Calculated properties

A free-standing 2D crystal of rhombohedral Bi2Te2S (R-3m) (1L) was studied in r2SCAN meta-GGA, where its ionisation energy equals 5.60 eV.
Within DFT (PBE), orthorhombic ordered Ta0.5Nb0.5WO4 (Cmm2) is found to have an electronic density of states near the Fermi level (within about 0.4 eV) of 0.365 states/eV per atom.